First-principles data

Q: What does r2SCAN meta-GGA give for HgBe7S5Se3 (space group P3m1)?
A: The formation energy from the elements is -0.9 eV per atom.

Task: estimate the LAK result for Zr3PtGa5 (space group P-62m) (remark: doubtful: it includes the strain energy of another functional's geometry).
Answer: formation energy from the elements -0.7 eV per atom